Calculated properties

According to DFT-HSE06, the Ca_Hf-W_Hf complex in monoclinic HfO2 (charge +1, spin 1/2, about C1 symmetry, nucleus: Hf with 7 O at 2.04 to 2.23 Å, 2.22 Å from the atom with the most spin) (remark: this charge is never the stable one; the isotropic part lacks core polarization) has an isotropic ¹⁷⁷Hf hyperfine coupling a of -15.0 MHz and an axial ¹⁷⁷Hf hyperfine coupling b (A∥ = a + 2b) of -0.66 MHz.
At the DFT-HSE06 level, La on Zr's site next to Ti on Hf's site in HfZrO4 (Pc) (polar orthorhombic phase, Hf and Zr in alternate (001) planes, charge -2, spin 1/2, about C1 symmetry, nucleus: Hf with 7 O at 2.04 to 2.23 Å, 3.49 Å from the atom with the most spin) (remark: hardly checked against measurements for such a metal; the isotropic part lacks core polarization) shows an isotropic ¹⁷⁷Hf hyperfine coupling a of 5.04 MHz and an axial ¹⁷⁷Hf hyperfine coupling b (A∥ = a + 2b) of 0.17 MHz.
According to DFT-HSE06, the F_O-Hf_La complex in A-type La2O3 (charge -1, spin 1/2, on the O site with 6 La at a mean 2.73 Å, about C1 symmetry, nucleus: Hf with 5 O at 2.04 to 2.13 Å, part of the defect, 4.2 Å from the atom with the most spin) (remark: the cell is far too small for this state; the isotropic part lacks core polarization) has an isotropic ¹⁷⁷Hf hyperfine coupling a of 0.69 MHz and an axial ¹⁷⁷Hf hyperfine coupling b (A∥ = a + 2b) of 1.06 MHz.
According to DD-PBE0 on HSE06 geometries, the Al_Si-B_Si complex in HfSiO4 (I41/amd) (charge -1, spin 1/2, about Cs symmetry, nucleus: Hf with 8 O at 2.08 to 2.36 Å, 2.36 Å from the atom with the most spin) (remark: the isotropic part lacks core polarization) has an isotropic ¹⁷⁷Hf hyperfine coupling a of -10.6 MHz and an axial ¹⁷⁷Hf hyperfine coupling b (A∥ = a + 2b) of -0.52 MHz.
At the DFT-HSE06 level, Hf on Ga's site in zinc-blende GaAs (F-43m) (charge 0, spin 1/2, about D2 symmetry, nucleus: Hf with 4 As at 2.58 to 2.59 Å, part of the defect and with the most spin) (remark: hardly checked against measurements for such a metal; the orbital term is left out, and may be large; the isotropic part lacks core polarization) shows an isotropic ¹⁷⁷Hf hyperfine coupling a of -4.58 MHz and an axial ¹⁷⁷Hf hyperfine coupling b (A∥ = a + 2b) of 9.39 MHz.
At the DD-PBE0 on HSE06 geometries level, Hf on Y's site next to N on O's site in cubic Y2O3 (Ia-3) (charge +1, spin 1/2, on the Y site with 6 O at a mean 2.28 Å, about C1 symmetry, nucleus: Hf with 5 O at 2.10 to 2.18 Å and 1 N at 2.14 Å, part of the defect, 2.14 Å from the atom with the most spin) (remark: the isotropic part lacks core polarization) shows an isotropic ¹⁷⁷Hf hyperfine coupling a of -31.0 MHz and an axial ¹⁷⁷Hf hyperfine coupling b (A∥ = a + 2b) of -0.60 MHz.
At the DFT-HSE06 level, the Hf_Al-V_Al complex in AlN (charge -1, spin 1/2, about C1 symmetry, nucleus: Hf with 5 N at 1.93 to 2.54 Å, part of the defect, 4.3 Å from the atom with the most spin) (remark: the isotropic part lacks core polarization) shows an isotropic ¹⁷⁷Hf hyperfine coupling a of -0.34 MHz and an axial ¹⁷⁷Hf hyperfine coupling b (A∥ = a + 2b) of 0.13 MHz.
According to DFT-HSE06, the Hf_Al-Zn_Al complex in alpha-Al2O3 (charge -1, spin 1/2, about C1 symmetry, nucleus: Hf with 6 O at 1.96 to 2.20 Å, part of the defect and with the most spin) (remark: hardly checked against measurements for such a metal; the orbital term is left out, and may be large; the isotropic part lacks core polarization) has an isotropic ¹⁷⁷Hf hyperfine coupling a of -89.7 MHz and an axial ¹⁷⁷Hf hyperfine coupling b (A∥ = a + 2b) of -19.8 MHz.